First-principles data

We ran LDA on vacancy-compensated Ca-doped HfO2 (monoclinic, P21/c) with 3.12% Ca on cation sites and 1.56% vacancies on O sites (clamped to the polar phase's (001) plane at -3% biaxial strain, in its own lowest orientation, one quasi-random Hf31CaO63 cell) (remark: not checked against measurements) and found that its shortest edge length of the pseudo-cubic unit cell is 4.831 Å, its intermediate edge length of the pseudocubic cell is 5.030 Å and its length of the longest pseudocubic cell edge is 5.347 Å.
When monolayer GeS in the SnS structure (at -2% strain along the zigzag axis with the other axis held, relaxed from a polar start) is calculated with r2SCAN+rVV10 (remark: not checked against measurements), the shortest Ge–S bond length for 5-coordinate Ge is 2.39 Å and the longest Ge-S distance for 5-coordinate Ge is 3.46 Å.
When randomly placed Ni vacancies in NiSi2 (Fm-3m) (12.1 per 100 lattice sites, or 36% of the Ni sites) is calculated with r2SCAN on PBEsol geometries, the DOS at EF is 0.29 states/(eV atom).
When the point defect H_i in wurtzite beryllium oxide (P6_3mc) (charge -1, no free-carrier scattering, 1e20 defects/cm³, averaged over directions) is calculated with HSE06 (partly with r2SCAN force constants) + T-matrix and Boltzmann transport (remark: the same calculation in r2SCAN missed its lab check on dopants that give free carriers; the defect's scattering is probably a little low), the κ_lat at room temperature with defect-induced IFC changes alone (defect mass set to zero) is 209 W/(m·K).
When the gas-phase dissociative electron attachment e⁻ + WO2Me2 → WO2Me⁻ + CH3 is calculated with B2GP-PLYP-D3(BJ)//ωB97X-D3(BJ) (remark: not checked against measurements), the reaction threshold energy from thermochemistry at 0 K is 1.70 eV.
When interstitial F in ScAl (Pm-3m) (most stable site, F next to 2 Al and 4 Sc, F taken from HF with release of H2) is calculated with RPBE on rescaled r2SCAN geometries (remark: not checked against measurements), the E_sol (no ZPE) is 0.17 eV and the energy of dissolution (r2SCAN ZPVE included) is 0.10 eV.
We ran optB88-vdW//rev-vdW-DF2 on WOCl4 on Si-terminated tetragonal WSi2(112) (remark: the same calculation in rev-vdW-DF2 missed its lab check; some starts fell apart, so it may be short-lived) and found that its ΔE_ads (negative for stable adsorption) is -2.41 eV and its formation energy taking W(s), HCl(g), H2O(g) and H2(g) as the reference states is -4.13 eV.
When the gas-phase reaction Si2H6 → SiH3SiH + H2 is calculated with RPBE//PBE0-D3(BJ) (remark: the same calculation in ωB97M-V missed its lab check on main-group barriers; the saddle lies below the separated products), the activation enthalpy ΔH‡ at 298 K, one step is 188.8 kJ mol⁻¹.
When an unsupported 6-cation-layer slab model of the brookite TiO2 (100) surface (indexed on a 9.2 × 5.4 × 5.1 Å cell, with 4 H2O taken up on each face per 28 Å² cell) is calculated with r2SCAN+rVV10 (remark: not checked against measurements; some molecules are loosely bound and turn easily; sensitive to the arrangement of H), the size of the vacuum-level shift from one face to the other is 0.01 eV and the ionization energy shift with respect to the bare film (referenced to the bulk band edge, average of both faces) is -1.38 eV.
We ran r2SCAN+rVV10//rev-vdW-DF2 on adsorbed SiCl2 on Si-terminated Mo5Si3(110) (remark: the same calculation in rev-vdW-DF2 missed its lab check on binding energies) and found that its Gibbs free energy change on adsorption (harmonic) at 200 °C and 10 Pa is -1.58 eV, its Gibbs free energy change on adsorption (harmonic) at 300 °C and 10 Pa is -1.33 eV and its Gibbs free energy change on adsorption (harmonic) at 400 °C and 10 Pa is -1.07 eV.
When an MFM capacitor at V = 0 (film: Pca21 Hf0.5Zr0.5O2 (001), both electrodes: W (110)) (8 cation planes thick, ordered alloy, bcc W strained to fit the film, abrupt single-domain model, polarization counted from cubic fluorite, with 1/2 H added for each outermost cation at its top interface, polarized away from the top interface) is calculated with LDA on r2SCAN+rVV10 geometries (remark: not checked against measurements), the top-contact Schottky barrier for electrons minus that of the stoichiometric contact is 0.19 eV.
We ran r2SCAN with semicore states on an In atom (bonded to 5 O at 2.10 to 2.20 Å) in amorphous In2O3 (defect-free, quenched sample 2) (remark: such values missed their lab check, which had only other elements; a learned potential made the glass; the sign means little, as η is near 1) and found that its ¹¹⁵In C_Q is 221 MHz.
When the oxidation of the Si–H bond in SiHF2-H by H2O2 in aqueous solution (3 further explicit waters, etchant at 1 mol/L, multistep oxidation) is calculated with LC-ωPBE-D3(BJ)/SMD//B3LYP-D4 (remark: this method missed its lab check; the change with temperature is unreliable), the log10 of the per-bond transition state theory rate in s⁻¹ at 80 °C in 1 M etchant is -3.2.
We ran HISS on the Au_Si–Sb_Si pair in c-silicon (net spin 2 μB at charge 0 and 1 μB at charge -1) (remark: the spin is unsure) and found that its mass-weighted displacement ΔQ between charge states 0 and -1 is 2.66 amu^½ Å and its maximum atomic displacement between charge states 0 and -1 is 0.14 Å.
We ran r2SCAN on r2SCAN+rVV10 geometries on a surface C atom (bonded to 3 H, and to F of the adsorbate; 1.1 Å above the adsorbate-free surface's top heavy atom) beside reacted ClF3 (split into ClF (with no bond to the surface), CH3F (with CH3 from the slab, with no bond to the surface) and F (on Si)) on (101) surface of α-cristobalite SiO2 with Si-CH3 groups at a coverage of 4.9 nm⁻² (coverage 0.61 per nm²) (remark: other products may be lower) and found that its C Bader charge (ground state) is 0.47 e and its final-state partial charge on C from Bader analysis, including the charge of the core hole is -0.47 e.
When the point defect Ge_C in zinc-blende silicon carbide (neutral, 1e20 defects/cm³, 300 K, relaxation-time approximation) is calculated with r2SCAN + T-matrix and Boltzmann transport (remark: this method missed its lab check; may not be converged in the phonon mesh), the frequency at which the cumulative κL reaches 50% of its total is 2.1 THz and the Λph at 50% cumulative κph is 2400 nm.
When T′-La2PdO4 (r2SCAN structure) is calculated with PBEsol + Boltzmann transport with a constant mean free path (remark: the same calculation in r2SCAN missed its lab check; it has a gap, or nearly one, in some functional, so may be no metal; the mean Hall coefficient's sign depends on the scattering that is assumed; may not be converged; so anisotropic that a polycrystal's value can lie far from the mean; numerically unsure, as it hardly conducts in one direction), the ordinary Hall effect (OHE) coefficient in a weak a-axis magnetic field at 295 K (negative for electrons) is 25.9 ×10⁻¹⁰ m³/C, the low-field ordinary Hall coeff. (295 K, B ∥ c, n-type negative) is 2.89 ×10⁻¹⁰ m³/C and the ordinary Hall coefficient R0 in the weak-field limit at 295 K, averaged over directions (negative for electron-like carriers) is 18.2 ×10⁻¹⁰ m³/C.
When the 1/2⟨110⟩ dislocation with its line perpendicular to the Burgers vector in cubic Rh (rhodium) (Fm-3m) (Burgers vector 1/2⟨110⟩, line along ⟨112⟩, glide plane (111), dipole array with cores 24 Å apart) is calculated with PBEsol (remark: not checked against measurements), the dislocation line energy (core + elastic) is 1.591 eV/Å, the pre-logarithmic factor of the dislocation elastic energy is 0.822 eV/Å and the excess volume per unit length of dislocation line is 3.3 Å³/Å.
When an O atom (neighbours Zn at 1.93 Å (which has 4 O), Zn at 2.00 Å (4 O), In at 2.10 Å (5 O), Zn at 2.16 Å (5 O); 2.53 Å from the defect) at an O vacancy (charge +2; the missing O was bonded to 3 In and 2 Zn; nearest metals In at 2.5 Å, In at 2.5 Å, Zn at 2.5 Å, In at 2.6 Å and Zn at 2.7 Å) in amorphous InZnO_x (In/Zn = 1/5) is calculated with HSE06 ΔSCF on r2SCAN geometries (remark: not checked against measurements; a learned potential made the glass; without the cell's charged background, about 0.2 eV higher per unit of positive charge), the core-electron binding energy shift ΔCEBE of O 1s from the O mean in the defect-free film is 0.26 eV.
We ran LDA on polar orthorhombic (Pca21) HfO2 with Lu on 6.25% of the cation sites and Ta on 6.25% of the cation sites (stress-free, one quasi-random Hf28Lu2Ta2O64 cell, single domain, axis 1 the long one and 3 along the polarization as counted from fluorite) (remark: not checked against measurements) and found that its piezoelectric coefficient e33 is -1.45 C/m², its piezoelectric coefficient e31 is -1.31 C/m², its piezoelectric coefficient e32 is -1.34 C/m², its piezoelectric coefficient e15 is -0.16 C/m² and its piezoelectric coefficient e24 is 0.73 C/m².
We ran r2SCAN+rVV10//rev-vdW-DF2 on the surface reaction Al(CH3)3_ads → Al(CH3)2_ads + CH3_ads at the Al/Rh-terminated (110) surface of RhAl (remark: this method puts whole depositions too far uphill) and found that its ΔE of reaction with adsorbates at infinite separation is -0.29 eV.
We ran PBE0-D3(BJ)/SMD//B3LYP-D4 on the breaking of the Si-O bond in a cluster model of SiO2, SiF3-OSiH3, on reaction with NH3 in the aqueous phase (3 further explicit waters, etchant at 1 mol/L, an alternative to the lowest path found, associative path) (remark: this method missed its lab check; rough, as a constrained structure stands in for a saddle) and found that its ΔG‡(25 °C, largest rise from reactants or any earlier minimum) is 84.4 kJ mol⁻¹.
We ran r2SCAN-D4/SMD//B3LYP-D4 on Si-N bond breaking by H2O (aqueous, Si3N4 cluster model Si(NH2)(OH)2-NHSiH3) (3 further explicit waters, in pure water, associative path) (remark: this method missed its lab check) and found that its G(reactant complex) − G(separated reactants) at 25 °C is 8.1 kJ mol⁻¹, its Gibbs free energy of the first transition state (Si-O bond formation and 2 H transfers) relative to the separated reactants at 25 °C is 33.8 kJ mol⁻¹, its relative Gibbs energy of intermediate 1 (adduct, 25 °C, separated reactants = 0) is -15.4 kJ mol⁻¹, its relative Gibbs energy of TS2 (hydrogen transfer, 25 °C, separated reactants as zero) is 13.0 kJ mol⁻¹, its ΔG of the second intermediate vs. separated reactants (adduct, 25 °C) is 14.9 kJ mol⁻¹ and its relative free energy ΔG of the adduct INT3 at 25 °C with the separated reactants as reference is 6.1 kJ mol⁻¹.
When a short-circuited Pt(111)/wurtzite Al0.67Sc0.33N(0001)/Pt(111) capacitor (8 cation planes thick, ordered alloy with zigzag chains of the rarer cation, at -1% biaxial strain, fcc Pt strained to fit the film, abrupt single-domain model, planes counted from the interface that the polarization points away from) is calculated with r2SCAN+rVV10 (remark: not checked against measurements), the average cation Bader charge in cation layer 1 is 2.23 e, the average cation Bader charge in cation layer 2 is 2.22 e, the average cation Bader charge in cation layer 3 is 2.22 e, the average cation Bader charge in cation layer 4 is 2.23 e, the average cation Bader charge in cation layer 5 is 2.23 e and the average cation Bader charge in cation layer 6 is 2.23 e.